First-principles data

| crystal | symmetry | case | theory | remark | result |
|---|---|---|---|---|---|
| SrTiP2O8 | C2/c | Cl substituting for O (site 4 of 4), 3.12% Cl | EV93 | - | net spin moment of the cell 1.002 μB; largest spin moment on one atom 0.459 μB |
| Au5Zn2 | C2/c | - | r²SCAN | - | density of states within about 0.4 eV of the Fermi level 0.249 states/eV per atom |
| AlLiSi₂O₆ | C222 | Ge dopant on an Al site, substituted fraction x = 1/4 | WC | doubtful: it includes the strain energy of another functional's geometry | substitution energy 5.76 eV |
| Sn₄Cu₃Ag₉ | Pm | Ge dopant on a Sn site (site 4 of 4), substituted fraction x = 1/8 | r²SCAN+SOC | doubtful: it includes the strain energy of another functional's geometry | substitution energy 0.42 eV |